crystal	symmetry	case	theory	directionally averaged hole effective mass (harmonic mean) [m0]	energy relative to the unstrained structure [meV/atom]	⟨σ_∥⟩ (tension positive) [GPa]
K3TaO8	I-42m	ε_biax = +1.5% in the (001) plane, all other strains zero	r2SCAN+D3(BJ)-ATM	4.044	2.444	1.677